{"formula": "CH3NCH* → CH3* + HCN* on Si/Ti-terminated Ti5Si3(0001)", "xc": "harmonic transition-state theory on optB88-vdW//rev-vdW-DF2", "remark": "the same calculation in rev-vdW-DF2 missed its lab check on barriers; the program warned about an electronic state; its magnetic state may differ from rev-vdW-DF2's", "log10 of the backward rate constant in s⁻¹ (300 °C, per site at unit coverages)": -10.6}
{"formula": "Rh2Si", "sg": "Pnma", "case": "(111) surface, outer planes as cut: Rh/Rh/Si/Si at depths of 0.0/0.2/0.3/0.5 Å, axes: 5.5 × 3.9 × 7.4 Å", "xc": "r2SCAN+rVV10//rev-vdW-DF2", "remark": "not checked against measurements", "surface energy (at mid-range chemical potentials) [J/m²]": 2.8}
{"formula": "gas-phase reaction La(OMe)3 → La(OMe)2 + OMe", "xc": "a collision-limit estimate on CCSD(T)//PBE0-D3(BJ)", "remark": "not checked against measurements", "log10 of an upper bound on the high-pressure rate constant in s⁻¹ (200 °C)": -31.5, "log10 of an upper bound on the high-pressure rate constant in s⁻¹ (300 °C)": -22.9, "log10 of an upper bound on the high-pressure rate constant in s⁻¹ (400 °C)": -16.8}
{"formula": "pseudomorphic Nb on bare cubic TaN(100)", "xc": "RPBE", "remark": "the same calculation in r2SCAN+rVV10 missed its lab check on wetting; depends on the slab's thickness, as the crystal is unstable; a soft, vacancy-free slab, unlike the real crystal; the slab's layers can slide, which moves energies by 0.2 eV", "energy per atom to add monolayer 1 from the unstrained bulk metal (negative if it wets) [eV]": 0.47, "energy per atom to add monolayer 2 from the unstrained bulk metal [eV]": 0.05, "change in surface energy from the first monolayer, against the bulk metal [J/m²]": 0.79, "binding energy per atom of the first monolayer against free atoms (positive if bound) [eV]": 5.91}
{"formula": "Cl-capped silicon (100)-(2×1) surface, one Cl on each atom of the dimers", "case": "reaction Cl* + PH3 → PH2* + HCl, 1.18 nm² cell", "xc": "r2SCAN+rVV10", "length of the new P-Si bond in the product [Å]": 2.26}
{"formula": "stack of 5 MoS2 monolayers arranged as AbA CaC AcA CaC AbA", "case": "sites lettered from the bottom, anions in capitals", "xc": "r2SCAN+rVV10", "remark": "not checked against measurements", "interlayer binding energy (per interface) [meV/Å²]": 22.24, "electrostatic potential step (vacuum above minus below) [mV]": 0.0, "out-of-plane 2D polarization (positive upward) [pC/m]": 0.000}
{"formula": "AlCl on NiAl(110) with mixed Al/Ni termination", "case": "0.94 nm² cell", "xc": "r2SCAN+rVV10//rev-vdW-DF2", "remark": "not checked against measurements; a forced packing, past saturation", "mean adsorption energy per adsorbate (negative if bound) (12.8 per nm²) [eV]": -1.99}
{"formula": "junction between the nitrogen-terminated (111) face of rock-salt TiN and the (111) face of face-centered cubic aluminum", "case": "listed from the bottom up, strained by up to 3%, close-packed rows parallel", "xc": "r²SCAN", "remark": "an idealized interface", "interlayer spacing (between the lower TiN and the upper Al) [Å]": 1.04, "shortest N-Al distance (between the lower TiN and the upper Al) [Å]": 1.97, "shortest Ti-Al distance (between the lower TiN and the upper Al) [Å]": 2.97}